Cl substituting for Si at the metastable form of the coincidence interface of Si-terminated NiSi2(111) with O-terminated α-quartz SiO2(0001), ground-state solute site, one solute per 0.88 nm² of interface, lattice-matched at 7:4 surface cells with a 19.1° twist, SiO2 strained by 2.4% and 2.4% by r2SCAN meta-GGA (remark: an idealized interface, with no sites tried inside the SiO2; the partner has distorted; the clean interface may be only metastable) -> solute-to-nearest-Si distance for the Cl solute 2.17 angstrom, solute-to-nearest-O distance for the Cl solute 2.83 angstrom, solute-to-nearest-Ni distance for the Cl solute 2.90 angstrom, Cl solute charge from Bader analysis -0.77 e, Voronoi polyhedral volume of the Cl solute atom 25.3 Å3
Cl substituting for Si at the Σ5 (210)[001] symmetric tilt grain boundary in fluorite NiSi2, most energetically favourable site, 1 impurity atom per 1.30 nm² by r2SCAN meta-GGA -> solute-to-nearest-Si distance for the Cl solute 2.22 angstrom, solute-to-nearest-Ni distance for the Cl solute 2.22 angstrom, Cl solute charge from Bader analysis -0.72 e, Voronoi polyhedral volume of the Cl solute atom 20.3 Å3
Cl substituting for Ru at the RuAl(110)/Si-terminated 3C-SiC(111) coincidence interface, ground-state solute site, one solute per 1.64 nm² of interface, lattice-matched at 13:20 surface cells with a 16.1° twist, SiC strained by 0.8% and -1.3% by r2SCAN meta-GGA (remark: an idealized interface, with no sites tried inside the SiC; the host has moments that may be an artifact) -> solute-to-nearest-Si distance for the Cl solute 2.12 angstrom, solute-to-nearest-Ru distance for the Cl solute 2.41 angstrom, solute-to-nearest-Al distance for the Cl solute 2.47 angstrom, Cl solute charge from Bader analysis -0.96 e, Hirshfeld magnetic moment of the Cl solute 0.00 μ_B, Voronoi polyhedral volume of the Cl solute atom 16.7 Å3
Cl substituting for Mo at the (114)[1-10] symmetric tilt grain boundary in C11b MoSi2, most stable site, one solute atom per 0.81 nm² by r2SCAN meta-GGA -> solute-to-nearest-Si distance for the Cl solute 2.35 angstrom, solute-to-nearest-Mo distance for the Cl solute 2.38 angstrom, Voronoi polyhedral volume of the Cl solute atom 17.5 Å3